tetragonal Sc$_{2}$FeRuCo$_{4}$C$_{2}$ (I4/mmm) by MACE-MPA-0 (machine-learned potential) → aggregate shear-wave velocity V$_{S}$ 3.346 km s⁻¹, Θ$_{D}$ (elastic) 493.1 K
cubic Ti$_{4}$Au$_{4}$Al$_{3}$Tl (P$\bar{4}$3m) by PET-OMat-S+D3(BJ) (machine-learned potential) → aggregate shear-wave velocity V$_{S}$ 2.395 km s⁻¹, Θ$_{D}$ (elastic) 299.2 K
orthorhombic Zr$_{2}$TeSe (Pmc2$_{1}$) by DFT-HSE06 → aggregate shear-wave velocity V$_{S}$ 2.703 km s⁻¹, Θ$_{D}$ (elastic) 317.6 K
monoclinic Hf$_{3}$ZrCo$_{4}$Zn$_{4}$ (Cm) by PET-OMat-S (machine-learned potential) → aggregate shear-wave velocity V$_{S}$ 2.444 km s⁻¹, Θ$_{D}$ (elastic) 328.6 K
tetragonal SrCuMnGe$_{2}$ (I$\bar{4}$m2) by DFT-PBEsol → aggregate shear-wave velocity V$_{S}$ 2.726 km s⁻¹, Θ$_{D}$ (elastic) 340.7 K
monoclinic Zn$_{7}$S$_{3}$Te$_{3}$Se (Cm) by Stillinger-Weber (force field) → aggregate shear-wave velocity V$_{S}$ 2.607 km s⁻¹, Θ$_{D}$ (elastic) 301.7 K
Y4Si3GeO14 (P21) by DFT-r2SCAN → aggregate shear-wave velocity V$_{S}$ 3.873 km s⁻¹, Θ$_{D}$ (elastic) 557.1 K
tetragonal ZrCo$_{2}$P$_{2}$ (I4/mmm) by DFT-PBEsol → aggregate shear-wave velocity V$_{S}$ 3.928 km s⁻¹, Θ$_{D}$ (elastic) 562.4 K
tetragonal Sc$_{2}$Rh$_{4}$ZnAgB (I4mm) by DFT-r2SCAN → aggregate shear-wave velocity V$_{S}$ 2.484 km s⁻¹, Θ$_{D}$ (elastic) 341.1 K
monoclinic Sc$_{6}$Bi$_{3}$Te$_{2}$S (C2/m) by DFT-r2SCAN → aggregate shear-wave velocity V$_{S}$ 2.452 km s⁻¹, Θ$_{D}$ (elastic) 277.9 K
La2CdZnSbPO2 (I212121) by MACE-MPA-0 (machine-learned potential) → aggregate shear-wave velocity V$_{S}$ 2.150 km s⁻¹, Θ$_{D}$ (elastic) 260.7 K
cubic Fe$_{3}$CoN$_{4}$ (P$\bar{4}$3m) by PET-OMat-S (machine-learned potential) → aggregate shear-wave velocity V$_{S}$ 3.002 km s⁻¹, Θ$_{D}$ (elastic) 478.3 K
monoclinic Hf$_{3}$TiV$_{6}$Mo$_{4}$ (Cm) by PET-MAD-S 1.6 (machine-learned potential) → aggregate shear-wave velocity V$_{S}$ 1.834 km s⁻¹, Θ$_{D}$ (elastic) 245.5 K
orthorhombic BeCd$_{2}$O$_{3}$ (Cmc2$_{1}$) by DFT-PBEsol → aggregate shear-wave velocity V$_{S}$ 2.474 km s⁻¹, Θ$_{D}$ (elastic) 362.7 K
PtCoRh4Al6 (Amm2) by PET-OMat-S (machine-learned potential) → aggregate shear-wave velocity V$_{S}$ 2.867 km s⁻¹, Θ$_{D}$ (elastic) 402.6 K
Ba3SrMg4Ag4 (Amm2) by PET-OMat-S (machine-learned potential) → aggregate shear-wave velocity V$_{S}$ 1.283 km s⁻¹, Θ$_{D}$ (elastic) 136.9 K
monoclinic Ba$_{2}$Zn$_{4}$SiGe$_{3}$O$_{14}$ (Pm) by MACE-MPA-0 (machine-learned potential) → aggregate shear-wave velocity V$_{S}$ 2.417 km s⁻¹, Θ$_{D}$ (elastic) 325.0 K
hexagonal Zr$_{3}$Ti$_{3}$CoSeS (P$\bar{6}$) by MACE-MPA-0 (machine-learned potential) → aggregate shear-wave velocity V$_{S}$ 3.014 km s⁻¹, Θ$_{D}$ (elastic) 392.3 K
monoclinic CoRu$_{3}$Ni$_{4}$Si$_{4}$ (Pm) by MACE-MPA-0 (machine-learned potential) → aggregate shear-wave velocity V$_{S}$ 3.313 km s⁻¹, Θ$_{D}$ (elastic) 485.8 K
rhombohedral K$_{4}$FeOsRu$_{2}$O$_{12}$ (R3m) by PET-OMat-S (machine-learned potential) → aggregate shear-wave velocity V$_{S}$ 3.836 km s⁻¹, Θ$_{D}$ (elastic) 551.0 K
orthorhombic Ta$_{14}$MoW (Cmmm) by SevenNet-l3i5 (machine-learned potential) → aggregate shear-wave velocity V$_{S}$ 1.322 km s⁻¹, Θ$_{D}$ (elastic) 170.6 K
orthorhombic TiCo$_{7}$Ni (Imm2) by EAM (force field) → aggregate shear-wave velocity V$_{S}$ 2.691 km s⁻¹, Θ$_{D}$ (elastic) 395.5 K
tetragonal RbKZrCl$_{6}$ (I$\bar{4}$) by MACE-MPA-0+D3(BJ) (machine-learned potential) → aggregate shear-wave velocity V$_{S}$ 1.313 km s⁻¹, Θ$_{D}$ (elastic) 142.8 K
monoclinic Cu$_{2}$ZnIn$_{2}$Se$_{2}$S$_{3}$ (Cm) by MACE-MPA-0 (machine-learned potential) → aggregate shear-wave velocity V$_{S}$ 2.137 km s⁻¹, Θ$_{D}$ (elastic) 251.3 K